GeHgK2Se4 (I-42m) by BLYP (remark: doubtful: it includes the strain energy of another functional's geometry) => heat of formation -0.78 eV atom⁻¹